Compound, Symmetry, Case, Method, Remark, Result, measured
BaLa2MgO5, Immm, -, DD-RSH-CAM with spin-orbit coupling, -, computed bandgap energy 5.2 eV, -
Y4Ir2Cl, R-3m, (0001) surface, RPBE, -, adsorption energy of atomic nitrogen at the GGA-RPBE level -1.00 eV, -
AlKMo2O8, P-3m1, -, r2SCAN+rVV10, -, E_form -2.5 eV/atom, -
Y17Bi6InO36, P1, (11-1) surface, r2SCAN meta-GGA, -, surface energy per unit area 1.1 J/m², -
PbB4O7, Pmn21, (011) surface, r2SCAN meta-GGA, -, surface energy per unit area 0.9 J/m², -
N2NbY(10-14) surface, R-3m, slab: large, the study of adsorption in BEEF-vdW (on RPBE's structures), -, BEEF-vdW error estimate for E_ads(O) 0.34 eV, -
CaGePt3, P4mm, -, r2SCAN meta-GGA, -, shear modulus of elasticity 53 GPa; elastic modulus (E) 141 GPa, -
HLa4Pd20Sn12, Pm, spin-restricted, r2SCAN meta-GGA, -, computed bandgap energy 0.0 eV, -
C4TaV5, C2/m, -, r2SCAN meta-GGA, -, E_form -0.5 eV/atom, -
LiBa4Mo2N7, P2/c, (100) surface, r2SCAN meta-GGA, perhaps lowered by a distortion, surface energy per unit area 0.8 J/m², -
TiCrAs2, P-3m1, -, r2SCAN meta-GGA, -, incompressibility 107 GPa, -
CdP2Si, P-4m2, -, r2SCAN meta-GGA, -, E_form -0.2 eV/atom, "CdP2Si (I-42d): formation enthalpy -108.8 kJ/mol, or -0.2819 eV/atom"